DFT results

When double perovskite strontium copper tellurate (bands: r2scan) is calculated with r2SCAN meta-GGA, the bandwidth W of the frontier d manifold is 0.67 eV, the magnitude of the largest tight-binding hopping matrix element of the frontier d bands is 0.064 eV and the spread in frontier d-orbital energies εd is 0.00 eV.